First-principles data

PBEsol gives an anatase-phase TiO2/SiO2 superlattice with (001) interfaces (2 cation layers alternating with 1, no applied stress, C2/c space group) (remark: not checked against measurements) a lowest zone-centre optical mode frequency (36-atom cell, LO–TO splitting neglected) of 85 1/cm and a max. optical phonon freq. at Γ (36-atom cell, no NAC) of 876 1/cm.

PBEsol gives Ruddlesden-Popper Ca4Hf3O10 ((001) film at 0% biaxial strain, space group P21/c) (remark: not checked against measurements; the Ruddlesden-Popper cell can't hold tilts that may lower it) a lowest zone-centre optical mode frequency (34-atom cell, LO–TO splitting neglected) of 64 1/cm and a max. optical phonon freq. at Γ (34-atom cell, no NAC) of 783 1/cm.

PBEsol predicts that a perovskite-type SrTiO3/SrZrO3 superlattice with (001) interfaces (cation planes per layer: 3/1, stress: zero, SG Pc) (remark: not checked against measurements) has a lowest zone-centre optical mode frequency (80-atom cell, LO–TO splitting neglected) of 29 1/cm and a max. optical phonon freq. at Γ (80-atom cell, no NAC) of 819 1/cm.

PBEsol predicts that Ruddlesden-Popper Sr4Zr3O10 ((001) film at +2% biaxial strain, space group P21/c) (remark: not checked against measurements; the Ruddlesden-Popper cell can't hold tilts that may lower it) has a lowest zone-centre optical mode frequency (34-atom cell, LO–TO splitting neglected) of 58 1/cm and a max. optical phonon freq. at Γ (34-atom cell, no NAC) of 745 1/cm.

PBEsol predicts that rutile TiO2 with 1 Nd for Ti and 1 interstitial H in 16 formula units (lowest arrangement found, stress-free, space group P1) (remark: not checked against measurements; the rutile cell is partly reconstructed; the rutile cell can't hold a distortion that may lower it) has a lowest zone-centre optical mode frequency (49-atom cell, LO–TO splitting neglected) of 46 1/cm and a max. optical phonon freq. at Γ (49-atom cell, no NAC) of 3114 1/cm.

PBEsol gives CaTiO3 (perovskite, 8 f.u. cell, 4 Nd in place of Ca, 4 Al in place of Ti) (P1, one SQS, σij = 0) (remark: not checked against measurements) a lowest zone-centre optical mode frequency (40-atom cell, LO–TO splitting neglected) of 81 1/cm and a max. optical phonon freq. at Γ (40-atom cell, no NAC) of 793 1/cm.

PBEsol predicts that perovskite BaTiO3 with 2 In for Ti and 1 O vacancy in 8 formula units (lowest arrangement found, stress-free, space group P1) (remark: not checked against measurements) has a lowest zone-centre optical mode frequency (39-atom cell, LO–TO splitting neglected) of 84 1/cm and a max. optical phonon freq. at Γ (39-atom cell, no NAC) of 832 1/cm.

PBEsol gives (Dy, F) co-doped rutile TiO2 with 1 Dy replacing Ti and 1 F replacing O in 16 formula units (space group Cm, lowest-energy configuration sampled, fully relaxed at zero pressure) (remark: not checked against measurements; the rutile cell can't hold a distortion that may lower it) a lowest zone-centre optical mode frequency (48-atom cell, LO–TO splitting neglected) of 28 1/cm and a max. optical phonon freq. at Γ (48-atom cell, no NAC) of 804 1/cm.

PBEsol gives perovskite SrTiO3 with 4 Sr replaced by Ba in a supercell of 8 formula units (one quasi-random cell, (110) film at -2% biaxial strain, space group Ama2) (remark: not checked against measurements; for one orientation of the dopants) a lowest zone-centre optical mode frequency (40-atom cell, LO–TO splitting neglected) of 92 1/cm and a max. optical phonon freq. at Γ (40-atom cell, no NAC) of 826 1/cm.

PBEsol gives (In, H) co-doped rutile TiO2 (1 Ti-site In and 1 interstitial H in 16 f.u.) (most stable of the configurations tested, unstressed, P1 space group) (remark: not checked against measurements; the rutile cell can't hold a distortion that may lower it) a lowest zone-centre optical mode frequency (49-atom cell, LO–TO splitting neglected) of 52 1/cm and a max. optical phonon freq. at Γ (49-atom cell, no NAC) of 3276 1/cm.